{"compound": "alpha-Al2O3", "space_group": "R-3c", "system": "Ca on Al's site, charge +2, spin 3/2, about C3 symmetry, nucleus: Al with 6 O at 1.80 to 2.04 Å, 2.0 Å from the atom with the most spin, mean of 3 alike", "method": "HSE06", "remark": "the ground state is unsure; the isotropic part lacks core polarization", "smallest-magnitude principal component of A(²⁷Al) [MHz]": -4.83, "intermediate-magnitude principal component of A(²⁷Al) [MHz]": -5.05, "²⁷Al principal hyperfine constant A_ii (largest in magnitude) [MHz]": -5.59}
{"compound": "wurtzite AlN", "space_group": "P63mc", "system": "Zn on Al's site next to Zn on Al's site, charge 0, spin 1, about Cs symmetry, nucleus: Al with 4 N at 1.87 to 1.90 Å, 4.38 Å from the atom with the most spin, mean of 2 alike", "method": "HSE06", "remark": "sensitive to the k-mesh; the isotropic part lacks core polarization", "smallest-magnitude principal component of A(²⁷Al) [MHz]": -11.2, "intermediate-magnitude principal component of A(²⁷Al) [MHz]": -12.7, "²⁷Al principal hyperfine constant A_ii (largest in magnitude) [MHz]": -13.0}